Computed values

formula	symmetry	case	functional	remark	volume [Å³ per atom]
CaSn2Te3	No. 164	-	PBEsol	-	31
Sc8Zr2ZnHg	No. 139	+1% strain applied along the [110] axis	HSE12s	-	24
Ba2ScZrO6	Fm-3m	-	TM	-	15
TlO3Cl	No. 160	-	SevenNet-l3i5 (machine-learned potential)	doubtful: it relaxed to a cell whose proportions differ from the given one's by over 8%	19
Y2ZrP3	No. 69	-	HISS	-	21
BaCaSi4	No. 119	-	LDA	-	22
CsLaSTe	No. 160	-	PET-OMat-S (machine-learned potential)	-	38
Sn2S3Se	P-1	+1.6% biaxial strain in the (100) plane	HSE06+D3(BJ)	-	23